PBEsol predicts that Ti2FeIr2NiAl2 (P-4m2, tetragonal) has a C33 of 294.1 GPa, a C44 of 127.3 GPa, a VRH Poisson's ratio of 0.316, a longitudinal sound velocity vl (polycrystalline) of 5.814 km s⁻¹, a polycrystalline transverse sound velocity of 3.015 km s⁻¹ and a ΘD (elastic) of 425.5 K. PBEsol gives Ga2Al3PBi4 (R3m, rhombohedral) (in the Ga2Al3PSb4 lattice) a calculated energy gap of 0.00 eV. PBEsol gives Cd3HgSeS2Te (Cm) a Voigt–Reuss–Hill shear modulus of 14.66 GPa, a modulus of elasticity (Hill average) of 40.11 GPa, a maximum zone-centre phonon frequency ω_max of the modelled cell of 262.0 1/cm, an E_mix (ref. Cd3HgSe3Te and Cd3HgS3Te, both Cm) of -0.012 meV per atom, a VRH Poisson's ratio of 0.368 and a longitudinal sound velocity vl (polycrystalline) of 3.415 km s⁻¹. r2SCAN predicts that CsBeBrCl2 (Cc, monoclinic) (remark: without LO-TO splitting) has a maximum zone-center phonon frequency (no LO-TO splitting) of 600 1/cm.